First-principles data

[HSE06@PBE] SrSnHf2O6 (strontium tin hafnium oxide) (space group No. 123): calculated band gap = 4.24 eV